Computed values

| Compound | Space group | Functional | Hill-averaged Poisson ratio | Aggregate compressional wave velocity VP [km s⁻¹] | Shear sound speed (polycrystalline) [km s⁻¹] | Debye temperature from elastic constants [K] |
|---|---|---|---|---|---|---|
| Mo3Ni | Pm-3n | PET-OMat-S (machine-learned potential) | 0.341 | 5.954 | 2.928 | 401.3 |
| SrCaIn4O8 | F-43m | PBEsol | 0.377 | 5.468 | 2.429 | 333.4 |
| MnFe2Al2In | I4/mmm | PBEsol | 0.308 | 5.415 | 2.853 | 402.2 |
| NbWSiP | Imm2 | PBEsol | 0.274 | 6.332 | 3.535 | 473.3 |